Pd5ZnSe in P4/mmm
functional: r2SCAN meta-GGA
mean Pd Bader volume: 16.4 Å3
mean Zn Bader volume: 11.3 Å3
mean Se Bader volume: 16.3 Å3

tetragonal SnPt3Sr2Ge4 in P-4m2
functional: r2SCAN meta-GGA
nearest-neighbour bond length d(Pt–Ge): 2.48 angstrom
nearest-neighbour bond length d(Sn–Ge): 2.74 angstrom
nearest-neighbour bond length d(Sr–Ge): 3.33 angstrom

monoclinic Ti2ZnCaO6 in C2/c
functional: r²SCAN shifted to the HSE06 gap
n(589 nm) at 24° from c: 1.93
principal refractive index at 589 nm (49° from a): 1.97
refractive index n along [010] at λ = 589 nm: 1.98

monoclinic CrYF6 in C2/m
functional: HSE06 hybrid DFT
largest unsigned sphere-projected magnetic moment among chromium sites: 2.41 μB

monoclinic Zn7AuAg2 in Cm
functional: r2SCAN meta-GGA
electronic DOS at the Fermi energy: 0.25 per eV per atom

hexagonal GaIrV4C2 in P-6m2
functional: r2SCAN meta-GGA
reflectivity at 450 nm: 58 %
reflectivity at 550 nm: 62 %
reflectivity at 633 nm: 63 %
reflectivity at 650 nm: 63 %

orthorhombic GaNi4La in Cmmm
functional: r2SCAN meta-GGA
Bader partial charge averaged over La sites: 1.41 e
Bader partial charge averaged over Ni sites: -0.36 e
Bader partial charge averaged over Ga sites: 0.03 e

Sc4NiGa in C2/c
functional: r2SCAN meta-GGA
nickel electric field gradient (V_zz): -2.26 ×10²¹ V/m²
Ni-site field-gradient asymmetry parameter: 0.51
magnitude of the Ni quadrupole coupling constant: 8.85 MHz
maximum nickel nuclear quadrupole resonance (NQR) frequency: 4.61 MHz
gallium electric field gradient (V_zz): 7.48 ×10²¹ V/m²
Ga-site field-gradient asymmetry parameter: 0.46

alpha-Th
functional: r2SCAN meta-GGA
E_form: 0.00 eV atom⁻¹

tetragonal AgPd3Fe2 in P4/mmm
functional: r2SCAN meta-GGA
bulk modulus B: 158 GPa

orthorhombic Pd4LaGe in Cmmm
functional: r2SCAN meta-GGA
CIELAB lightness L*: 79
a* (CIELAB colour): 2
CIELAB b*: 7
chroma in the CIE L*a*b* colour space: 7

monoclinic PtNiGe2 in P21/m
functional: r2SCAN meta-GGA
elastic constant C44: 57.8 GPa
elastic constant C55: 102 GPa
elastic constant C66: 91.1 GPa
elastic constant C15: -1.9 GPa
elastic constant C25: -11.4 GPa
elastic constant C35: -2.1 GPa

trigonal CdNd6Si2S14 in P3
functional: HSE06 hybrid DFT
remark: 4f levels left out
calculated minimum vertical gap between the valence and conduction bands: 2.76 eV

hexagonal Pt3Sc7 in P63mc
functional: r2SCAN meta-GGA
Sc 3d PDOS at E_F (states/eV/Sc atom): 1.35
Pt 5d PDOS at E_F (states/eV/Pt atom): 0.15

tetragonal Au3Pt in I4/mmm
functional: r2SCAN meta-GGA
shortest Au–Au distance: 2.85 angstrom
nearest-neighbour bond length d(Pt–Au): 2.85 angstrom

tetragonal AmAsO4 in I41/a
functional: r2SCAN meta-GGA
energy above the convex hull: 0.0 meV atom⁻¹
cohesive energy (E_coh): 5.08 eV atom⁻¹
crystallographic density D_x: 8.40 g cm⁻³
formation energy with SOC: -2.344 eV atom⁻¹